compound & system & functional & remark & core-level C 1s binding-energy shift (relative to C bonded to 2 H and 2 C in gaseous BuPO3H2, 1.52 and 1.52 Å from its heavy neighbours) [eV] \\
\hline
dried amorphous SiO$_2$ surface with strained, exposed Si and a free OH density of 1.4 nm⁻² & C atom (in C4H10O3P; bonded to 2 H and 2 C; C-C 1.52 Å) of reacted BuPO3H2 (split into C4H10O3P (on Si) and H (on O)), coverage 0.69 per nm² & PBEsol ΔSCF on r²SCAN+rVV10 geometries & not checked against measurements; one small patch, and a learned potential made the glass; the surface is metastable, as it has a lower form; other products may be lower & -0.03 \\